When ZnSc$_2$SnN$_4$ [Pm] is calculated with PBEsol, the volume is 13.8 Å³/atom.

We ran MEAM (force field) on Pd$_3$Ni [I4/mmm] and found that its volume is 14.0 Å³/atom.